Simulation summary

Q: What does HISS give for a-ZrO2/a-Al2O3 interface with a nearby oxygen vacancy (0.6 Å into the amorphous ZrO2 from interface 2, at a site bonded to 1 Al + 3 Zr) (remark: one site in one model; a metastable level in HSE06; a nearby site is lower; a lower state of another sort isn't counted; a lower structure may be missing; the same calculation in HSE06 missed its lab check)?
A: The thermodynamic charge-state transition energy (+2/+1) measured from the valence band top of amorphous ZrO2 is 4.16 eV.